Computed values

Formula	System	Theory	Remark	Result
3-layer MoS$_{2}$ with AbA CaC AbA stacking	sites lettered from the bottom, anions in capitals	r²SCAN+rVV10	-	out-of-plane distance between the interfacial atomic planes of layers 1 and 2 from the bottom 3.105 angstrom; out-of-plane distance between the interfacial atomic planes of layers 2 and 3 from the bottom 3.105 angstrom
a stack of MoSe2, WSe2 and WSe2 (bottom to top) in AbA CaC AbA stacking	sites lettered from the bottom, anions in capitals, strained to a common lattice	rev-vdW-DF2	not checked against measurements	out-of-plane distance between the interfacial atomic planes of layers 1 and 2 from the bottom 3.165 angstrom; out-of-plane distance between the interfacial atomic planes of layers 2 and 3 from the bottom 3.185 angstrom
a stack of MoS2, MoS2 and WS2 (bottom to top) in AbA CaC AcA stacking	sites lettered from the bottom, anions in capitals, strained to a common lattice	rev-vdW-DF2	not checked against measurements	out-of-plane distance between the interfacial atomic planes of layers 1 and 2 from the bottom 3.018 angstrom; out-of-plane distance between the interfacial atomic planes of layers 2 and 3 from the bottom 3.051 angstrom
a 5-layer stack of WS2 in AbA CaC BcB CbC BaB stacking	sites lettered from the bottom, anions in capitals	r²SCAN+rVV10	-	out-of-plane distance between the interfacial atomic planes of layers 1 and 2 from the bottom 3.128 angstrom; out-of-plane distance between the interfacial atomic planes of layers 2 and 3 from the bottom 3.118 angstrom; out-of-plane distance between the interfacial atomic planes of layers 3 and 4 from the bottom 3.127 angstrom; out-of-plane distance between the interfacial atomic planes of layers 4 and 5 from the bottom 3.128 angstrom
a 6-layer stack of InSe in AbbA BccB AbbA BccB AbbA BccB stacking	sites lettered from the bottom, anions in capitals	rev-vdW-DF2	not checked against measurements	out-of-plane distance between the interfacial atomic planes of layers 1 and 2 from the bottom 3.013 angstrom; out-of-plane distance between the interfacial atomic planes of layers 2 and 3 from the bottom 3.006 angstrom; out-of-plane distance between the interfacial atomic planes of layers 3 and 4 from the bottom 3.004 angstrom; out-of-plane distance between the interfacial atomic planes of layers 4 and 5 from the bottom 3.007 angstrom; out-of-plane distance between the interfacial atomic planes of layers 5 and 6 from the bottom 3.015 angstrom
5-layer stack of WSe2 in AbA CaC AbA BaB AbA stacking	sites lettered from the bottom, anions in capitals	DFT (LDA)	not checked against measurements	out-of-plane distance between the interfacial atomic planes of layers 1 and 2 from the bottom 3.084 angstrom; out-of-plane distance between the interfacial atomic planes of layers 2 and 3 from the bottom 3.091 angstrom; out-of-plane distance between the interfacial atomic planes of layers 3 and 4 from the bottom 3.073 angstrom; out-of-plane distance between the interfacial atomic planes of layers 4 and 5 from the bottom 3.066 angstrom
stack of α-In2Se3-type In2S3 (fourfold side down), α-In2Se3-type In2S3 (fourfold side up) and α-In2Se3-type In2S3 (fourfold side down) (bottom to top) in AbBcA BcAaB AbBcA stacking	sites lettered from the bottom, anions in capitals	optB86b-vdW	not checked against measurements	out-of-plane distance between the interfacial atomic planes of layers 1 and 2 from the bottom 2.846 angstrom; out-of-plane distance between the interfacial atomic planes of layers 2 and 3 from the bottom 3.004 angstrom
stack of α-In2Se3-type Ga2Se3 (fourfold side up), α-In2Se3-type Ga2Se3 (fourfold side down) and α-In2Se3-type Ga2Se3 (fourfold side down) (bottom to top) in AcBbA BcCaB CaAbC stacking	sites lettered from the bottom, anions in capitals	r²SCAN+rVV10	not checked against measurements; rough, as the gap is nearly or fully closed	out-of-plane distance between the interfacial atomic planes of layers 1 and 2 from the bottom 3.306 angstrom; out-of-plane distance between the interfacial atomic planes of layers 2 and 3 from the bottom 3.234 angstrom
5-layer stack of BN in Ab Ba Cb Ba Ab stacking	sites lettered from the bottom, anions in capitals	rev-vdW-DF2	not checked against measurements	out-of-plane distance between the interfacial atomic planes of layers 1 and 2 from the bottom 3.289 angstrom; out-of-plane distance between the interfacial atomic planes of layers 2 and 3 from the bottom 3.259 angstrom; out-of-plane distance between the interfacial atomic planes of layers 3 and 4 from the bottom 3.259 angstrom; out-of-plane distance between the interfacial atomic planes of layers 4 and 5 from the bottom 3.289 angstrom
5-layer stack of GaS in AbbA BccB CaaC AbbA BccB stacking	sites lettered from the bottom, anions in capitals	rev-vdW-DF2	not checked against measurements	out-of-plane distance between the interfacial atomic planes of layers 1 and 2 from the bottom 3.128 angstrom; out-of-plane distance between the interfacial atomic planes of layers 2 and 3 from the bottom 3.132 angstrom; out-of-plane distance between the interfacial atomic planes of layers 3 and 4 from the bottom 3.132 angstrom; out-of-plane distance between the interfacial atomic planes of layers 4 and 5 from the bottom 3.129 angstrom
4-layer stack of WSi2N4 in AbBcBbA BcCaCcB CaAbAaC AbBcBbA stacking	sites lettered from the bottom, anions in capitals	optB86b-vdW	not checked against measurements	out-of-plane distance between the interfacial atomic planes of layers 1 and 2 from the bottom 2.988 angstrom; out-of-plane distance between the interfacial atomic planes of layers 2 and 3 from the bottom 2.989 angstrom; out-of-plane distance between the interfacial atomic planes of layers 3 and 4 from the bottom 2.988 angstrom
5-layer stack of GaSe in AbbA CaaC AbbA CaaC AbbA stacking	sites lettered from the bottom, anions in capitals	r²SCAN+rVV10	-	out-of-plane distance between the interfacial atomic planes of layers 1 and 2 from the bottom 3.303 angstrom; out-of-plane distance between the interfacial atomic planes of layers 2 and 3 from the bottom 3.295 angstrom; out-of-plane distance between the interfacial atomic planes of layers 3 and 4 from the bottom 3.295 angstrom; out-of-plane distance between the interfacial atomic planes of layers 4 and 5 from the bottom 3.303 angstrom